First-principles data

Within HSE06 ΔSCF on r²SCAN+rVV10 geometries, a C atom (in C6H16HfN2; bonded to 2 H, N and C; one of 2 alike) of the adsorbed product of the step O-Hf(NEtMe)3* + H → O-Hf(NEtMe)2* + HNEtMe (earlier: Hf(NEtMe)4 binds at O-H and loses NEtMe as HNEtMe) on α-cristobalite SiO2(101) with 4.9 single silanols per nm² (coverage 0.61 per nm²) (remark: not checked against measurements; the product may have lower forms) is found to have a C 1s binding energy shift relative to C bonded to 2 H, N and C in gas-phase Hf(NEtMe)4 of 0.00 eV.